DFT results

NaTl2SbO4 (space group #82)
functional: GAM
formation energy per atom: -1.13 eV atom⁻¹

La4O3 (space group I4/mmm), -0.5% biaxial strain in the (001) plane
functional: r²SCAN
mean atomic volume: 19.7 Å³ per atom

TiMn2CoO6 (space group #146)
functional: PET-OMat-S (machine-learned potential)
Hill shear modulus: 65.10 GPa
aggregate Young's modulus Y (VRH): 171.3 GPa
C11: 273.4 GPa
C12: 125.0 GPa
C13: 98.08 GPa
C33: 220.1 GPa

In2AuNi5 (space group #139)
functional: r²SCAN
formation energy per atom: -0.03 eV atom⁻¹

GaRhMn (space group #62)
functional: r²SCAN
remark: not the ground state; doubtful: it includes the strain energy of another functional's geometry
formation energy per atom: -0.52 eV atom⁻¹

Pd3SeS3Te2 (space group #156)
functional: r²SCAN+D3(BJ)
density: 7.034 g cm⁻³
mean nearest-neighbour (NN) spacing: 2.518 angstrom
lattice constant a: 3.765 angstrom
lattice parameter c: 14.42 angstrom
⟨d_NN⟩ (Pd site, 6-fold coordination): 2.530 angstrom

Pd5Ru4 (space group #139)
functional: r²SCAN
density: 12.07 g cm⁻³
mean nearest-neighbour (NN) spacing: 2.613 angstrom
lattice constant a: 8.221 angstrom
lattice parameter c: 3.812 angstrom
⟨d_NN⟩ (Pd site, 12-fold coordination): 2.751 angstrom

CuMo4Ti5 (space group #123)
functional: MS1
DOS within ~0.2 eV of E_F: 1.304 states/eV per atom

B6As5Sb (space group #6), -2% (100) biaxial strain
functional: TASK
directionally averaged hole effective mass (harmonic mean): 0.198 m_e

ZnPt2Fe (space group #123)
functional: PET-OMat-S (machine-learned potential)
mean atomic volume: 14.3 Å³ per atom

TiHfS4 (space group #12)
functional: r²SCAN+D3(BJ)
formation energy per atom: -1.72 eV atom⁻¹

CaGa2AsPO7 (space group R3)
functional: PBEsol
formation energy per atom: -1.99 eV atom⁻¹

Au3AlSbBi (space group #11)
functional: HSE06
remark: doubtful: it includes the strain energy of another functional's geometry
formation energy per atom: -0.10 eV atom⁻¹

IrY4S3 (space group #65)
functional: AM05
theoretical E_gap: 0.00 eV

AuBaF5 (space group #2)
functional: PBEsol
remark: doubtful
electron effective mass: 2.12 m_e

Ca2TiGeO6 (space group I4/m)
functional: TASK
E_onset (α = 10 μm⁻¹): 4.405 eV
reflectance (589 nm): 12.49 %
n(589 nm): 2.093
imaginary part of the refractive index at 589 nm: 0.000
n(193 nm): 2.073
imaginary part of the refractive index at 193 nm: 0.493

Mn2NbTe6 (space group #12)
functional: rVV10
wavenumber of the lowest-lying optical phonon at the Brillouin zone centre (negative if imaginary): -42.51 cm-1

TiScNa2O4 (space group #10)
functional: TASK
highest spin moment of any atom: 0.904 μ_B

RhTaBaO6 (space group #149)
functional: LDA
remark: doubtful: it includes the strain energy of another functional's geometry
formation energy per atom: -2.30 eV atom⁻¹

BaMn2Sn2 (space group I4/mmm)
functional: PBEsol
mean atomic volume: 24.4 Å³ per atom

HfO2 (space group P42/nmc), +0.8% uniaxial strain along [110]
functional: PBEsol
remark: doubtful
directionally averaged hole effective mass (harmonic mean): 1.664 m_e

ZnPd5Zr (space group #123)
functional: r²SCAN
DOS within ~0.2 eV of E_F: 0.409 states/eV per atom
Hill shear modulus: 59.48 GPa
aggregate Young's modulus Y (VRH): 158.1 GPa
C11: 221.4 GPa
C12: 117.4 GPa
C13: 128.4 GPa

SnGe5SeTe5 (space group #8), under uniaxial strain of +3% in the [001] direction
functional: r²SCAN
remark: doubtful: the cells may differ in a second way, such as a distortion that only some of them made, so their differences needn't come from the stated change
electron effective mass: 0.20 m_e

La4SiO8 (space group C2/m)
functional: r²SCAN
density: 5.555 g cm⁻³
mean nearest-neighbour (NN) spacing: 2.127 angstrom
lattice constant a: 14.82 angstrom
lattice constant b: 3.560 angstrom
lattice parameter c: 10.30 angstrom
lattice angle β of the conventional cell: 128.5 degrees